{"formula": "Ta-W compound Ta7W", "sg": "C2/m, monoclinic", "xc": "PBEsol", "density of states within about 0.2 eV of the Fermi level [states/eV per atom]": 1.111}
{"formula": "VSb2S6", "sg": "R3, rhombohedral", "xc": "LDA", "density of states within about 0.2 eV of the Fermi level [states/eV per atom]": 0.389}
{"formula": "Np-Al compound NpAl2", "sg": "Fd-3m, cubic", "xc": "HSE06", "density of states within about 0.2 eV of the Fermi level [states/eV per atom]": 0.406, "spin polarisation near the Fermi level [%]": 5.29, "largest spin moment on one atom [μB]": 3.874, "observed": "ordered moment = 1.5 μB (cubic Laves phase (MgCu2 type), for Np, neutron diffraction or Mössbauer)"}
{"formula": "Cu-Ir-Ni-Al compound CuIrNiAl", "sg": "Pmmm, orthorhombic", "xc": "r2SCAN", "density of states within about 0.2 eV of the Fermi level [states/eV per atom]": 0.425, "mean Fermi velocity [10⁵ m/s]": 3.887, "shear modulus (Hill average) [GPa]": 87.97, "Young's modulus (Hill average) [GPa]": 233.0, "Poisson's ratio (Hill average)": 0.324, "longitudinal speed of sound in a polycrystal [km/s]": 5.428}
{"formula": "1T-NbS2", "sg": "P-3m1", "case": "-2.4% uniaxial strain along [1-100]", "xc": "rev-vdW-DF2", "density of states within about 0.2 eV of the Fermi level [states/eV per atom]": 0.531, "mean Fermi velocity [10⁵ m/s]": 4.917, "energy relative to the unstrained cell [meV/atom]": 5.617, "uniaxial stress, positive in tension [GPa]": -3.984}
{"formula": "Al", "sg": "Pm-3n, cubic", "xc": "HSE06", "remark": "doubtful: the k-mesh, or the interpolation on it, may be too coarse", "density of states within about 0.2 eV of the Fermi level [states/eV per atom]": 0.414}
{"formula": "barium bismuth arsenide (Ba3BiAs4)", "sg": "Immm, orthorhombic", "case": "+0.75% uniaxial strain along [001]", "xc": "HISS", "density of states within about 0.2 eV of the Fermi level [states/eV per atom]": 0.190, "energy relative to the unstrained cell [meV/atom]": 0.293, "uniaxial stress, positive in tension [GPa]": 0.386}
{"formula": "rubidium tantalum bromide (Rb2TaBr6)", "sg": "Fm-3m, cubic", "xc": "PBEsol", "density of states within about 0.2 eV of the Fermi level [states/eV per atom]": 0.909, "shear modulus (Hill average) [GPa]": 7.29, "Young's modulus (Hill average) [GPa]": 18.56, "elastic constant C11 [GPa]": 20.31, "elastic constant C12 [GPa]": 10.32, "elastic constant C44 [GPa]": 9.38}